Computed values

We ran PBEsol on TiWAs<sub>2</sub> in Imm2 (-1% (010) biaxial strain) and found that its longest As–neighbour distance in the first coordination sphere is 2.572 Å and its strain along the (010) plane normal is 1.048 %.
When In3AlSb3As in Pm (+1.2% uniaxial strain along [010]) is calculated with PBE, the longest As–neighbour distance in the first coordination sphere is 2.739 Å and the ⟨ε<sub>⊥</sub>⟩ is -0.316 %.